First-principles data

* zinc orthogermanate (R-3, no. 148): r²SCAN with independent particles and HSE06's gap, at 589 nm birefringence Δn at 589 nm for a photon energy below the direct gap 0.024, n at 589 nm (for ħω < direct E_g) 1.77
* Sr3Sc4O9 (R3, no. 146): HSE06 hybrid DFT theoretical lowest direct bandgap 5.13 eV
* Ti4Rh7Ge6 (Im-3m, no. 229): r2SCAN meta-GGA theoretical energy gap 0.00 eV
* GeNbO4 (I41/amd): HSE06 hybrid DFT (remark: with a line 69% as strong at 209 cm⁻¹) wavenumber of the most intense Raman band calculated with HSE06 934 cm-1
* TeSe4 (Cc): rev-vdW-DF2 mean atomic volume 30.9 A^3/atom
* Ba3(BO3)P (P63/mmc, no. 194): strained cells' levels (r²SCAN, without spin-orbit coupling) hole deformation potential Ξ_h 2.6 eV
* (331) magnesium chromite surface (Fd-3m, no. 227): r2SCAN meta-GGA surface energy σ 2.25 J/m^2
* AcGaO3 (Pm-3m, no. 221): HSE06 hybrid DFT theoretical lowest direct bandgap 5.13 eV, mass density 9.40 g cm⁻³, signed distance to the hull of all other phases (positive above) -5 meV atom⁻¹
* Ba2HfSnO6 (Fm-3m, no. 225): HSE06 hybrid DFT theoretical energy gap 5.83 eV
* (100) Mg2TeSe surface (P-4m2, no. 115): r2SCAN meta-GGA surface energy σ 0.43 J/m^2
* AgAuSe2 (P21/c): r2SCAN meta-GGA modulus of rigidity 14 GPa, Young modulus 38 GPa
* Na3TiF6 (P21/c): r²SCAN+U (remark: the magnetic order is undecided) maximum local magnetic moment 0.72 μ_B, saturation magnetisation μ_0M_s 0.09 T, FM stabilisation energy against the most favourable competing order 0.0 meV per magnetic atom